Calculated properties

Ni7 Pt4 Te1(001) surface (space group Immm) / r²SCAN / surface energy 0.1 J m-2
Li1 Os5 Ta4(201) surface (space group C2/m) / r²SCAN / surface energy 2.9 J m-2
Ca1 O6 Pr1 Sb1 Sr1(1-10) surface (space group P-1) / r²SCAN / surface energy 1.1 J m-2
Cr3 Ga1 W2(20-21) surface (space group P-3m1) / r²SCAN / surface energy 3.0 J m-2
Hg3 S2 Se4 Zn3(001) surface (space group C2) / r2SCAN+rVV10 (remark: may be polar) / surface energy 1.1 J m-2
B3 Li3 O9 Pr2(100) surface (space group P21/c), another cut / r²SCAN / surface energy 0.9 J m-2
Na2MoO4 (sodium molybdate) (space group P-1), (10-1) surface / r²SCAN / surface energy 0.4 J m-2
B1 La1 Pd4(101) surface (space group Pnma) / r²SCAN / surface energy 1.4 J m-2
Li4Pr2BeSiO8 (space group P-42m), (101) surface / r²SCAN (remark: perhaps lowered by a distortion) / surface energy 1.1 J m-2
Ca6 O1 Sn2(100) surface (space group Fm-3m) / r²SCAN (remark: may be polar) / surface energy 0.9 J m-2
NbSiO4 (space group I41/amd), (310) surface / r²SCAN / surface energy 1.0 J m-2
B1 F8 K1 Mg2(001) surface (space group C2/m) / r²SCAN / surface energy 0.1 J m-2